First-principles data

According to HSE06 on r²SCAN geometries, an O atom (bonded to 1 In, 1 Ga and 1 Zn at 1.85 to 2.07 Å) in reduced-density amorphous InGaZnO4 (ρ = 4.75 g cm⁻³) (defect-free, quenched sample 4) (remark: such values missed their lab check; a learned potential made the glass) has a NQCC C_Q for ¹⁷O of 4.02 MHz.